First-principles data

a-InGaO (In:Ga = 1:2), O atom (neighbours Ga at 1.86 Å (which has 4 O), Ga at 1.88 Å (3 O), Ga at 2.00 Å (5 O); 3.51 Å from the defect) at an O vacancy holding one H (charge 0; as H on metal; the missing O was bonded to 2 In and 2 Ga; nearest metals Ga at 1.8 Å, In at 2.0 Å, In at 2.3 Å, Ga at 2.5 Å and Ga at 3.7 Å)
functional: LAK on r2SCAN geometries
remark: a learned potential made the glass; it may ionize in a larger cell; this form is never the stable one in HSE06
s contribution to the local spin moment in the PAW sphere: 0.005 electrons
p-electron spin moment of the atom within its PAW sphere: 0.053 electrons

interstitial H near the interface of SiO2 on GaN(1-100), 0.1 Å into the amorphous SiO2 from interface 1, bonded to 1 O at charge +1, bonded to 1 Si at charge -1
functional: HISS
remark: one site in one model; the H stays a proton, with its electrons on the stack's own atoms; its depth differs with its charge; the same calculation in HSE06 missed its lab check
effective correlation energy U (negative for negative-U behavior), charge state 0: -0.90 eV

surface step SiCl3N(C(CH3)(NCH3))(CH3)* → Me-amd* + SiCl3* on the Ni/Si-terminated NiSi(010) surface (axes b < a < c), Me-amd: N,N'-dimethylacetamidinate
functional: r2SCAN+rVV10//rev-vdW-DF2
remark: the same calculation in rev-vdW-DF2 missed its lab check; a lower, chelated state may have been missed; the saddle is mainly another motion than the bond's breaking
intrinsic activation energy of the surface step, from the adsorbed reactant: 1.22 eV

MoSi2 (I4/mmm), interstitial P, most stable site, P taken from PH3 with release of H2
functional: RPBE on rescaled r2SCAN geometries
remark: not checked against measurements
energy of solution ΔE_sol (ZPE not included): 5.50 eV
ΔE_sol (with r2SCAN ZPE correction): 5.35 eV